Task: estimate the r2SCAN result for TiCo₃Ir₂Al₂ (space group #115).
Answer: mean interband ε2 from 800 to 2500 nm 19

Q: What does HSE06 give for CuSb₂Xe₄F₂₀ (space group #82)?
A: The computed least direct gap is 4.53 eV and the computed band gap with spin-orbit coupling is 4.51 eV.